At the r²SCAN+rVV10 level, a Pca2_1 Hf₀.₅Zr₀.₅O₂ (011) slab in vacuum (8 cation layers) (polar axis c, Hf and Zr in alternate planes, with 1 × (O replaced by N on the positive face and H⁺ added on the negative face) per 37 Å² cell) (remark: not checked against measurements; the bare film is only metastable) shows an energy change from the bare film (per pair of charges put on the faces, taking up NH3 and giving off H2O, negative if favorable) of 0.417 eV.